r2SCAN shifted to the HSE06 gap with spin–orbit coupling predicts that TlLi2SbCl6 (R-3, no. 148) has a lowest photon energy with direct absorption coefficient α_dir ≥ 1 μm⁻¹ of 3.25 eV, a calculated absorption onset relative to the band gap of 0.04 eV, a lowest photon energy with direct absorption coefficient α_dir ≥ 10 μm⁻¹ of 3.73 eV, a 589 nm absorption coefficient due to k-conserving transitions of 0.00 per μm and a photovoltaic efficiency limit of a 0.5 μm film from direct optical transitions of 2.4 %. r2SCAN+U shifted to the HSE06 gap predicts that TiLiF4 (Cmmm, no. 65) has a static refractive index n(0) of 1.52, an optical dielectric constant of 2.30, a real part of the complex refractive index at 589 nm of 1.53, a long-wavelength refractive-index anisotropy of 0.101, a birefringence at 589 nm of 0.107 and a Vd of 65. r2SCAN shifted to the HSE06 gap predicts that AlBO3 (Pnma, no. 62) has a lowest photon energy with direct absorption coefficient α_dir ≥ 1 μm⁻¹ of 8.05 eV, a calculated absorption onset relative to the band gap of 0.44 eV, a lowest photon energy with direct absorption coefficient α_dir ≥ 10 μm⁻¹ of 8.63 eV, a 589 nm absorption coefficient due to k-conserving transitions of 0.00 per μm and a photovoltaic efficiency limit of a 0.5 μm film from direct optical transitions of 0.0 %. r2SCAN+rVV10 gives AgCeIBr4 (C2/m, no. 12) a nearest-neighbour bond length d(Ce–Br) of 2.70 Å, a nearest-neighbour bond length d(Ag–Br) of 2.73 Å and a nearest-neighbour bond length d(Ce–I) of 3.10 Å.